CaCrF6 (calcium chromium fluoride) [No. 148], neutral vacant Ca site (Va_Ca), simulation box of 32 atoms by r2SCAN meta-GGA => mean outward shift of the defect site's first shell of neighbours 0.083 Å, largest shift of a host atom 0.107 Å
Au2Cu8Si (gold copper silicide) [No. 12], (100)-oriented surface, d_slab = 6.3 Å by r2SCAN meta-GGA => density of states within about 0.2 eV of the Fermi level 0.375 states/eV per atom
Na4TlI5 (sodium thallium iodide) [No. 71], (010)-oriented surface, d_slab = 13.2 Å by MS-B86bl (remark: doubtful: it includes the strain energy of another functional's geometry) => surface energy 0.03 J/m²
La3Pt2Cu4 intermetallic [No. 12], (110)-oriented surface, d_slab = 7.9 Å by HSE06 hybrid DFT => density of states within about 0.2 eV of the Fermi level 0.398 states/eV per atom
Cu2I3 (copper iodide) [No. 9], Zn substitutional on Cu (Zn_Cu) (site 2 of 2), substituted fraction x = 1/12 by r2SCAN meta-GGA => density of states within about 0.4 eV of the Fermi level 0.804 states/eV per atom
HfZrAg2 intermetallic [No. 99] by WC => density of states within about 0.2 eV of the Fermi level 0.552 states/eV per atom, mean Fermi velocity 4.692 10⁵ m/s
Sb2SnTe4 [No. 166] by SCAN0 => calculated widest gap near the Fermi level 1.038 eV, calculated gap between filled and empty levels 1.038 eV
RbLiBr2 (rubidium lithium bromide) [No. 71], (100)-oriented surface, d_slab = 6.4 Å by PBEsol+D3 => ionization energy 5.73 eV
CdZn3S4 (cadmium zinc sulfide) [No. 160], (11-20)-oriented surface, d_slab = 7.7 Å by HSE06 hybrid DFT => electron affinity 3.46 eV
Li6UO6 (lithium uranium oxide) [No. 166], (10-11)-oriented surface, d_slab = 15.5 Å by DFT (PBEsol) => ionization energy 4.74 eV
LiC6 [P6/mmm] by r2SCAN meta-GGA => lattice constant a 4.309 Å, lattice constant c 3.661 Å, density 2.228 g/cm³, mean distance to the nearest neighbour 1.562 Å, shortest distance between two atoms 1.434 Å; vs experiment: a = 4.305, c = 3.706 Å (first-stage graphite intercalation compound)
GeNb2Si5Ti [No. 5] by DFT (PBEsol) => bulk modulus 172 GPa
MgScPt intermetallic [No. 62] by rev-vdW-DF2 => density of states within about 0.4 eV of the Fermi level 0.657 states/eV per atom
Nb2Ru intermetallic [No. 139] by r2SCAN meta-GGA => lattice constant a 3.202 Å, lattice constant c 9.680 Å, density 9.598 g/cm³, mean distance to the nearest neighbour 2.761 Å, shortest distance between two atoms 2.761 Å
Ge7Si3 [No. 8], Al substitutional on Si (Al_Si) (site 1 of 3), substituted fraction x = 1/9 by r2SCAN meta-GGA => lattice constant a 13.17 Å, lattice constant b 3.959 Å, lattice constant c 9.715 Å, mean distance from the doped site to its 4 nearest neighbours 2.452 Å, change in volume per atom 0.759 %
MgCdZnTe3 (magnesium cadmium zinc telluride) [No. 44], Cl substitutional on Te (Cl_Te) (next to 2 Mg and 2 Zn), substituted fraction x = 1/15 by r2SCAN meta-GGA => calculated widest gap near the Fermi level 1.856 eV, calculated gap between filled and empty levels 0.000 eV